## Zr2SiGeO8 in I-4m2
PET-OMAD-S (machine-learned potential) results
formation energy referenced to the I41/amd phases of ZrSiO4 and ZrGeO4: 5.696 meV atom⁻¹